DFT results

| Crystal | Space group | System | Functional | Remark | Result |
|---|---|---|---|---|---|
| Ti$_{2}$In$_{2}$O$_{7}$ | C2/m | -3% biaxial strain in the (001) plane | DFT (r2SCAN) | without LO-TO splitting | highest optical phonon frequency at Γ 920 cm^-1 |
| BaZnGe | P63/mmc | - | DFT (r2SCAN) | - | mean density of states in a window of roughly ±0.2 eV centred on E$_{F}$ 0.194 states/eV per atom |